{"formula": "ordered In0.5Ga0.5P", "sg": "Pmn21", "case": "V_{P}[0] center (next to 1 Ga and 3 In), (001)-oriented, in-plane biaxial strain of -2.25%, supercell size 32 atoms", "xc": "hybrid DFT (HSE06)", "remark": "doubtful: the moment doesn't fit the electron count, so bands are partly filled on this k-mesh", "calculated widest band gap in the vicinity of the Fermi level [eV]": 0.569, "calculated HOMO-LUMO gap [eV]": 0.000, "total magnetic moment per cell [μ_B]": 0.750, "largest local magnetic moment (spin contribution) [μ_B]": 0.086, "lab value": "In0.5Ga0.5P (phase not stated): band gap 1.83 eV (p-type)"}